At the scalar-relativistic r²SCAN level, an isolated C⁰–Fe⁰ atom pair (lowest electronic state found, the interaction energy over the bare nuclei's repulsion) (remark: not checked against measurements) shows a screening function at an interatomic distance of 0.8 Å of 0.0176, a screening function at an interatomic distance of 0.9 Å of 0.0102, a screening function at an interatomic distance of 1 Å of 0.00540, a screening function at an interatomic distance of 1.1 Å of 0.00218, a screening function at an interatomic distance of 1.2 Å of -7.25e-06 and a screening function at an interatomic distance of 1.3 Å of -0.00145.
According to DFT-r2SCAN, interstitial nitrogen at the (310)[001] Σ5 symmetric tilt grain boundary of fluorite NiSi2 (most stable site, one solute atom per 0.92 nm²) has a shortest N–Si interatomic distance involving the solute of 1.77 Å, a shortest N–Ni interatomic distance involving the solute of 2.02 Å, a net atomic charge of the N solute (Bader) of -2.26 e and a Voronoi volume VV of solute N of 10.2 Å^3.
According to r²SCAN with half a core hole, an O atom (neighbours Zn at 1.96 Å (which has 4 O), In at 2.11 Å (5 O), In at 2.13 Å (5 O), Zn at 2.32 Å (4 O)) in a-InGaZnO4 (low density, 4.75 g/cc) (defect-free, quenched sample 3, 1 eV broadening, energy scale calibrated to ZnO's measured peak) (remark: such values missed their lab check; a learned potential made the glass) has an oxygen K-edge XAS onset (0.25 Mb cross-section threshold) of 531.44 eV, a center of gravity of the O K-edge absorption from 528 to 548 eV of 538.41 eV, an O K-edge XANES peak energy (peak 1 of 2) of 535.5 eV and an O K-edge absorption peak energy (2nd of 2 peaks) of 539.6 eV.
At the transition-state theory on rev-vdW-DF2//r²SCAN+rVV10 level, the reaction C3H9Si* + H2 → C3H10Si + H* at a full inhibitor layer of (dimethylamino)trimethylsilane (bound by SiMe3(NMe2) + H* → SiC3H9* + C2H7N; 3.9 per nm²) on amorphous Ta2O5 with 4.7 OH per nm² (1.27 nm² cell, gas at 10 Pa) (remark: r2SCAN+rVV10 missed its lab check on layers' densities and losses; one patch of a glass that a learned potential made; the slab has a lower form; with estimated vibrations) shows a lg(k/s⁻¹) for the reaction starting from the adsorbed state, 250 °C of -12.6.